First-principles data

With PET-MAD-S 1.6+D3(BJ) (machine-learned potential), we obtain for ZnCdSi2P4 (#82) a formation energy of -0.3 eV per atom.
Calculations on BeHg3SeTe3 (#25) with DFT-PBEsol yield a formation energy of -0.2 eV per atom.
With WC, we obtain for BeRb2Cs2AsP (#160) a formation energy of -0.4 eV per atom.
With MS0, we obtain for LaCuSe2 (lanthanum copper selenide) (#51) a formation energy of -1.3 eV per atom.
Calculations on HgZnTe2 (Cm) with DFT-r2SCAN yield a formation energy of -0.4 eV per atom.
Calculations on intermetallic AgInSn2 (#123) with SCAN+rVV10 (remark: doubtful: it relaxed to a cell whose proportions differ from the given one's by over 8%) yield a formation energy of 0.1 eV per atom.
With rev-vdW-DF2, we obtain for Ge3Si11 (#160) a formation energy of 0.0 eV per atom.
With optB88-vdW, we obtain for intermetallic Fe2Pt2Al (#12) (remark: doubtful: it includes the strain energy of another functional's geometry) a formation energy of -0.4 eV per atom.